Calculated properties

reconstructed bare monoclinic HfO₂(001) with O then replaced by 2 F at 11.4 per nm², recoil ejection of HfF from the surface, HfF (bridging ligands included) kicked normal to and out of the surface, 2 Hf-O, 4 Hf-F and 1 F-Hf bonds to the surface, Hf lying 1.22 Å below the top atom, 1.06 nm² lateral cell, 0 K; HSE06 on r2SCAN geometries (remark: not checked against measurements); frozen-fragment dissociation energy for loss of neutral HfF: 22.44 eV
H/Si(111) (initially one H atop each surface Si) with 1.7 × 10¹⁴ cm⁻² of added HF, recoil ejection of F from the surface, outward normal impulse on the fluorine atom, bound to 1 surface silicon atom and recessed 0.10 Å from the highest atom, 1.15 nm² simulation cell at 0 K; PBEsol on r2SCAN geometries (remark: the same calculation in r2SCAN missed its lab check on differences between elements' cohesive energies); energy to remove a neutral F atom to infinity without relaxation: 6.90 eV
initially bare Ge(100), with buckled dimers (p(2×2)), then modified (added HCl: 3.1 per nm²), recoil ejection of H from the surface, kick along the outward normal to the H atom, which has 1 H-Ge bond to the surface and lies 0.52 Å below the highest atom, 1.28 nm² cell at 0 K; PBEsol on r2SCAN geometries (remark: the same calculation in r2SCAN missed its lab check on differences between elements' cohesive energies); energy to remove a neutral H atom to infinity without relaxation: 3.15 eV
α-cristobalite SiO₂(101) (4.9 single Si–OH per nm²) modified with HF at 4.9 nm⁻², recoil ejection of F from the surface, kick along the outward normal to the F atom, which has no covalent bonds to the surface and lies 1.97 Å below the highest atom, 1.63 nm² cell at 0 K; r2SCAN+rVV10 on r2SCAN geometries (remark: not checked against measurements; it's an ion on the surface but leaves neutral, so this includes moving an electron); energy to remove a neutral F atom to infinity without relaxation: 6.99 eV